DFT results

* WNb5Al2 (space group P-4m2): BEEF-vdW (remark: doubtful: it includes the strain energy of another functional's geometry) energy of formation -0.16 eV/atom
* H8P2ClF (space group F-43m): vdW-DF3-opt1 energy of formation -0.37 eV/atom
* BaHfPb2O6 (space group F-43m): r²SCAN energy of formation -2.38 eV/atom
* Na2O (space group P4_2/mnm): DFT-LDA energy of formation -1.48 eV/atom; vs lab value: Na2O (Fm-3m): formation enthalpy -99 kcal/mol, or -1.43 eV/atom (298 K)
* Pd3Ni3Ag2AuIn6 (space group R3): vdW-DF2 (remark: doubtful: it includes the strain energy of another functional's geometry) energy of formation 0.02 eV/atom
* ZnTiH6 (space group Fm-3m): RPA@r2SCAN (remark: doubtful: it includes the strain energy of another functional's geometry) energy of formation 0.37 eV/atom
* Ti2Mn2Ir2GaAl (space group P-4m2): PET-OMat-S (machine-learned potential) energy of formation -0.64 eV/atom
* ZrNi6Ge6 (space group P6/mmm): GGA-PBEsol energy of formation -0.45 eV/atom
* MoAu3 (space group I4/mmm): r²SCAN energy of formation 0.33 eV/atom
* Ti2FeCoNi2GaAl (space group Pmm2): GGA-PBEsol energy of formation -0.56 eV/atom
* Ba7Y3C2 (space group Cmmm): r²SCAN (remark: doubtful: it includes the strain energy of another functional's geometry) energy of formation 0.55 eV/atom
* Cs2HfO3 (space group Cmcm): DFT-LDA (remark: doubtful: it includes the strain energy of another functional's geometry) energy of formation -2.76 eV/atom
* CaCu2Ga (space group R-3m): RPA@r2SCAN energy of formation -0.24 eV/atom
* Ga4P3As (space group I-42m): HSE energy of formation -0.50 eV/atom
* AcRuCoO6 (space group P-31m): optPBE-vdW (remark: doubtful: it includes the strain energy of another functional's geometry) energy of formation -1.87 eV/atom
* Cs2PdF3I (space group Amm2): GGA-PBEsol energy of formation -1.92 eV/atom
* Ag5RhPt2 (space group P3m1): r²SCAN energy of formation 0.06 eV/atom
* Cu8Pb (space group I4/mmm): r²SCAN energy of formation 0.13 eV/atom
* MnAl2 (space group P4/mmm): r²SCAN energy of formation -0.16 eV/atom
* Rb2AgCoCl6 (space group P-3m1): DFT-LDA energy of formation -1.40 eV/atom
* ZrSnTe4 (space group Cmc2_1): rev-vdW-DF2 energy of formation -0.54 eV/atom
* SrGaAlS4 (space group P4/nbm): HSE energy of formation -1.47 eV/atom
* GaAs (space group Cmcm): HSE (remark: doubtful: it includes the strain energy of another functional's geometry) energy of formation -0.06 eV/atom; vs lab value: GaAs (F-43m): formation enthalpy -71 kJ/mol (298 K)
* URh2Si2 (space group P4/nmm): PET-OMat-S (machine-learned potential) energy of formation -0.78 eV/atom